compound, space group, case, method, change in cell volume [%]
Zn4CdSe4Te, R3m, at 2 GPa, DFT (r2SCAN), -3.196
wurtzite ZnSe, -, at 3 GPa, DFT (PBEsol), -4.097
wurtzite BeS, -, at 16 GPa, DFT (r2SCAN), -12.24
Ti2Sn, P63/mmc, at 4 GPa, DFT (r2SCAN), -3.010
magnesium cadmium oxide (Mg2CdO3), P-3m1, at 6 GPa, DFT (r2SCAN), -3.424
SrPbP, P4/nmm, at 1.5 GPa, DFT (r2SCAN), -3.284
Sn3Ge2SiN8, R3m, at 1.5 GPa, DFT (r2SCAN), -0.664
MgGeN2, I-42d, at 6 GPa, DFT (r2SCAN), -3.356
4H-SiC, P63mc, at 10 GPa, DFT (r2SCAN), -3.984
potassium silver fluoride (KAgF6), R-3m, at 6 GPa, DFT (r2SCAN), -14.41
Ba2TaSnO6, P4/mmm, at 4 GPa, DFT (r2SCAN), -3.076
CuPt-ordered Ga0.5Al0.5As, R3m, at 2 GPa, DFT (r2SCAN), -2.517
MoWS3Se, P3m1, at 1 GPa, r²SCAN+D3(BJ), -1.972
Al2PSb, R3m, at 1 GPa, DFT (r2SCAN), -1.406
1T-PtS2, P-3m1, at 4.5 GPa, r²SCAN+D3(BJ), -10.04
chalcopyrite BeSiN2, -, at 5 GPa, DFT (r2SCAN), -2.018
intermetallic Co4NiPtGa6, I4/mmm, at 10 GPa, DFT (r2SCAN), -4.516
intermetallic Ni4Au, R-3m, at 6 GPa, DFT (r2SCAN), -2.909
YZnGa, P63mc, at 8 GPa, DFT (r2SCAN), -8.074
Ga2In2AsP3, R3m, at 0.5 GPa, DFT (r2SCAN), -0.722
cerium iron germanide (CeFeGe3), I4mm, at 7.5 GPa, DFT (r2SCAN), -5.862
AlBP2, P3m1, at 6 GPa, DFT (r2SCAN), -4.884
ZrHf2S4Te2, P3m1, at 4 GPa, r²SCAN+D3(BJ), -8.945
K2NiF4-type ZrBa2O4, -, at 3 GPa, DFT (r2SCAN), -2.387